{"formula": "AuIn2Sn2Sb", "sg": "R3m", "case": "biaxially strained by +2.4% in the (0001) plane", "xc": "r2SCAN", "remark": "doubtful", "ΔE vs. the undeformed cell [meV per atom]": 6.083}
{"formula": "Ge2SiN4", "sg": "P2_1/m", "case": "biaxially strained by -0.8% in the (010) plane", "xc": "SevenNet-l3i5+D3(BJ) (machine-learned potential)", "ΔE vs. the undeformed cell [meV per atom]": 1.971, "average in-plane stress (σxx + σyy)/2 (tensile > 0) [GPa]": -3.382}
{"formula": "In5AlP4As2", "sg": "Cm", "case": "biaxially strained by +2% in the (001) plane", "xc": "PET-MAD-S 1.6 (machine-learned potential)", "ΔE vs. the undeformed cell [meV per atom]": 8.378, "average in-plane stress (σxx + σyy)/2 (tensile > 0) [GPa]": 2.548}
{"formula": "Lu4AlNbO10", "sg": "Cc", "case": "biaxially strained by +1.5% in the (001) plane", "xc": "PBE", "remark": "doubtful", "ΔE vs. the undeformed cell [meV per atom]": 3.031}
{"formula": "TiTa3Co8", "sg": "P-4m2", "case": "biaxially strained by -1% in the (001) plane", "xc": "PBEsol", "remark": "doubtful", "ΔE vs. the undeformed cell [meV per atom]": 3.516}
{"formula": "Li2SnN2", "sg": "P-3m1", "case": "uniaxial strain ε = +1.5% along [0001]", "xc": "TPSS", "ΔE vs. the undeformed cell [meV per atom]": 1.090, "σ_uniaxial (tensile > 0) [GPa]": 2.272}
{"formula": "high quartz (SiO2)", "case": "uniaxial strain ε = -1% along [0001]", "xc": "rigid-ion Morse (force field)", "ΔE vs. the undeformed cell [meV per atom]": 0.443, "σ_uniaxial (tensile > 0) [GPa]": -1.012}
{"formula": "Pb6SnSe7", "sg": "I4/mmm", "case": "uniaxial strain ε = +1% along [001]", "xc": "GFN1-xTB (tight binding)", "ΔE vs. the undeformed cell [meV per atom]": 2.074, "σ_uniaxial (tensile > 0) [GPa]": 2.494}
{"formula": "ZnGePAs", "sg": "R3m", "case": "(0001)-plane biaxial strain: +2%, cell clamped out of plane", "xc": "PET-OMAD-S (machine-learned potential)", "ΔE vs. the undeformed cell [meV per atom]": 8.511, "average in-plane stress (σxx + σyy)/2 (tensile > 0) [GPa]": 3.058}
{"formula": "HfZr2N3", "sg": "Cm", "case": "uniaxial strain ε = -1.2% along [001]", "xc": "PET-OMAD-S (machine-learned potential)", "ΔE vs. the undeformed cell [meV per atom]": 1.866, "σ_uniaxial (tensile > 0) [GPa]": -4.380}
{"formula": "Pb2Sn2S3Se", "sg": "R3m", "case": "+3.6% [0001]/[1-100] shear strain", "xc": "LDA", "ΔE vs. the undeformed cell [meV per atom]": 5.109, "τ_shear [GPa]": 1.728}
{"formula": "NbW4", "sg": "Fmmm", "case": "-3% [010] uniaxial strain, lateral dimensions fixed", "xc": "PET-OMat-S (machine-learned potential)", "ΔE vs. the undeformed cell [meV per atom]": 20.73, "σ_uniaxial (tensile > 0) [GPa]": -13.90}
{"formula": "Ni2GaBi", "sg": "Pmn2_1", "case": "+1.5% [001] uniaxial strain, lateral dimensions fixed", "xc": "SevenNet-l3i5 (machine-learned potential)", "ΔE vs. the undeformed cell [meV per atom]": 1.581, "σ_uniaxial (tensile > 0) [GPa]": 2.032}
{"formula": "cubic KTaO3", "case": "biaxially strained by -1% in the (001) plane", "xc": "PBE", "ΔE vs. the undeformed cell [meV per atom]": 4.170, "average in-plane stress (σxx + σyy)/2 (tensile > 0) [GPa]": -4.927}
{"formula": "BaPbTi2O6", "sg": "P4/mmm", "case": "+2% biaxial strain in the (110) plane, other dimensions held", "xc": "PBEsol", "ΔE vs. the undeformed cell [meV per atom]": 12.43, "average in-plane stress (σxx + σyy)/2 (tensile > 0) [GPa]": 8.043}
{"formula": "InGaPAs", "sg": "R3m", "case": "biaxially strained by +1% in the (0001) plane", "xc": "PET-OMat-S (machine-learned potential)", "ΔE vs. the undeformed cell [meV per atom]": 2.078, "average in-plane stress (σxx + σyy)/2 (tensile > 0) [GPa]": 1.303}
{"formula": "K4CrPtF12", "sg": "R-3m", "case": "+1.5% biaxial strain in the (0001) plane", "xc": "MACE-MPA-0 (machine-learned potential)", "ΔE vs. the undeformed cell [meV per atom]": 0.573, "average in-plane stress (σxx + σyy)/2 (tensile > 0) [GPa]": 0.334}
{"formula": "Ga4PBi2Sb", "sg": "I-42m", "case": "uniaxial strain ε = +4.5% along [001]", "xc": "PET-MAD-S 1.6 (machine-learned potential)", "ΔE vs. the undeformed cell [meV per atom]": 9.486, "σ_uniaxial (tensile > 0) [GPa]": 2.468}
{"formula": "Cd3Se2Te", "sg": "P3m1", "case": "(0001)-plane biaxial strain: +3%, cell clamped out of plane", "xc": "bond-order (force field)", "ΔE vs. the undeformed cell [meV per atom]": 16.48, "average in-plane stress (σxx + σyy)/2 (tensile > 0) [GPa]": 2.814}
{"formula": "GeSSe", "case": "two-dimensional crystal, -1.2% in-plane uniaxial strain perpendicular to the shortest lattice vector", "xc": "CHGNet 0.3.0 (machine-learned potential)", "ΔE vs. the undeformed cell [meV per atom]": 0.837, "uniaxial membrane stress (negative in compression) [N/m]": -0.495}
{"formula": "Li4AuCuSb2", "sg": "R3m", "case": "(0001)-plane biaxial strain: +3%, cell clamped out of plane", "xc": "PBEsol", "ΔE vs. the undeformed cell [meV per atom]": 13.06, "average in-plane stress (σxx + σyy)/2 (tensile > 0) [GPa]": 3.991}
{"formula": "HfZr3Mo2N6", "sg": "P-3m1", "case": "biaxially strained by -0.5% in the (11-20) plane", "xc": "PET-MAD-S 1.6 (machine-learned potential)", "ΔE vs. the undeformed cell [meV per atom]": 1.016, "average in-plane stress (σxx + σyy)/2 (tensile > 0) [GPa]": -2.694}
{"formula": "Sn2Ge3Si3", "sg": "Cm", "case": "uniaxial strain ε = +0.8% along [001]", "xc": "PBE", "ΔE vs. the undeformed cell [meV per atom]": 0.464, "σ_uniaxial (tensile > 0) [GPa]": 0.727}
{"formula": "AgCuSe", "sg": "P4/nmm", "case": "+1.5% uniaxial strain along [110]", "xc": "PET-OMAD-S (machine-learned potential)", "ΔE vs. the undeformed cell [meV per atom]": 0.307, "σ_uniaxial (tensile > 0) [GPa]": 0.371}